Compound & Symmetry & System & Method & Remark & Result \\
\hline
Ag$_{2}$CaO$_{12}$V$_{4}$ & P4/nbm & holes & HSE06 + spin-orbit coupling & The holes are so heavy that they may hop rather than move in bands, which the calculation assumes & Seebeck coefficient at 900 K and a carrier concentration of 1e+18 cm⁻³ 798 uV/K; Seebeck coefficient at 900 K and a carrier concentration of 1e+19 cm⁻³ 600 uV/K; Seebeck coefficient at 900 K and a carrier concentration of 1e+20 cm⁻³ 402 uV/K; Seebeck coefficient at 900 K and a carrier concentration of 1e+21 cm⁻³ 204 uV/K \\
Si clathrate IV & - & - & DFT (r2SCAN) & - & average on-site force constant of Si 206 N/m \\
Ca2Rh2Al & Immm & - & DFT (r2SCAN) & - & electron-phonon interaction constant λ$_{el}$-ph 0.26; partial λ of the lowest three phonon branches relative to λ$_{tot}$ 47 %; SC transition temperature (Tc) 0.00 K; T$_{c}$^aniso 0.00 K; electronic specific heat coefficient γ including electron-phonon enhancement 6.5 mJ/(K² mol of formula units); D(E$_{F}$) including both spins 0.43 per eV per atom \\
AuCs$_{3}$O & P6$_{3}$/mmc & - & r2SCAN and r2SCAN+rVV10 & - & clamped-ion dielectric permittivity ε(∞) 4.46; lattice contribution to the permittivity ε$_{latt}$ 5.40; refractive index n 2.11; birefringence δ 0.118; sub-bandgap reflectance 0.128; electronic part of the polarisability (α$_{el}$) 22.7 Å³ per formula unit \\
PrMnGeO5 & P-1 & at 600 K & r2SCAN+U & - & a-axis lattice thermal conductivity 2.5 W/m-K; lattice thermal conductivity κ$_{l}$ in the b direction 2.8 W/m-K; lattice thermal conductivity κ$_{l}$ in the c direction 3.0 W/m-K \\
CaC6 & R-3m & - & DFT (r2SCAN) & - & average vibrational frequency of the calcium atoms 157 cm^-1; average vibrational frequency of the carbon atoms 845 cm^-1 \\
B$_{2}$Li$_{3}$O$_{6}$Y & P2$_{1}$/c & temp. 600 K & DFT (r2SCAN) & - & 50% quantile of the κ$_{L}$-weighted phonon frequency distribution 65 cm^-1; 90% quantile of the κ$_{L}$-weighted phonon frequency distribution 184 cm^-1 \\
MnSi(BO3)2 & R-3 & at 300 K & r2SCAN+U & - & 50% quantile of the κ$_{L}$-weighted phonon frequency distribution 114 cm^-1; 90% quantile of the κ$_{L}$-weighted phonon frequency distribution 358 cm^-1 \\
CaO$_{8}$SnV$_{2}$ & C2/m & negative charge carriers (e⁻) & HSE06 + spin-orbit coupling & - & maximum power factor divided by relaxation time at 300 K 17 ×10¹⁰ W/(m K² s); maximum power factor divided by relaxation time at 600 K 29 ×10¹⁰ W/(m K² s); maximum power factor divided by relaxation time at 900 K 33 ×10¹⁰ W/(m K² s) \\
Lu$_{2}$MoO$_{6}$ & I$\bar{4}$2m & - & DFT (r2SCAN) & has imaginary modes & softest phonon mode frequency (negative if unstable) -75 cm^-1; upper limit of the phonon spectrum 987 cm^-1; highest long-wavelength LO phonon frequency ω$_{LO}$ 987 cm^-1 \\
Ba$_{5}$Bi$_{2}$O$_{10}$ & Cc & temp. 300 K & DFT (r2SCAN) & - & frequency at 50% cumulative lattice thermal conductivity for 100 nm grains 34 cm^-1; frequency at 90% cumulative lattice thermal conductivity for 100 nm grains 379 cm^-1 \\
LuO$_{4}$W & I4$_{1}$/a & - & r2SCAN+U & - & energy above hull (E$_{hull}$) 38 meV atom⁻¹; density 9.76 g/cc \\